DFT results

Q: What does PBEsol give for intermetallic HfNbMn₂(110) [Fm3̄m] (6.5 Å film)?
A: The density of states within about 0.2 eV of the Fermi level is 1.055 states/eV per atom, the spin polarisation near the Fermi level is -40.29 % and the largest spin moment on one atom is 1.940 μB.

Q: What does r2SCAN+rVV10 give for intermetallic ZrCuGa(010) [Pnma] (6.2 Å film)?
A: The density of states within about 0.2 eV of the Fermi level is 0.869 states/eV per atom.

Task: estimate the BEEF-vdW result for a thin (010)-oriented layer of intermetallic Ag₅Cu (about 8 Å thick ({11-20} on the underlying hexagonal axes), with Zn for the outermost Ag).
Answer: density of states within about 0.2 eV of the Fermi level 0.352 states/eV per atom

Task: estimate the r2SCAN+D3(BJ) result for intermetallic Y₄HfRh₅(110) [P4/mmm] (9.4 Å film).
Answer: density of states within about 0.2 eV of the Fermi level 0.645 states/eV per atom

Task: estimate the optPBE-vdW result for intermetallic CuZn₃Ga [Cmcm].
Answer: density of states within about 0.2 eV of the Fermi level 0.212 states/eV per atom

Q: What does PBEsol give for the (11-20) surface of Co2Pd3Ni2 [R3m] (5.2 Å film)?
A: The density of states within about 0.2 eV of the Fermi level is 1.254 states/eV per atom, the spin polarisation near the Fermi level is -77.05 % and the largest spin moment on one atom is 2.123 μB.

Q: What does r2SCAN give for intermetallic Mn₅ZnGa₂(100) [I4/mmm] (5.6 Å film)?
A: The density of states within about 0.2 eV of the Fermi level is 0.624 states/eV per atom, the spin polarisation near the Fermi level is -32.24 % and the largest spin moment on one atom is 4.097 μB.

Task: estimate the PBEsol result for intermetallic CoPt₅(010) [Cmmm] (17.4 Å film).
Answer: density of states within about 0.2 eV of the Fermi level 1.359 states/eV per atom, spin polarisation near the Fermi level -26.57 % and largest spin moment on one atom 2.085 μB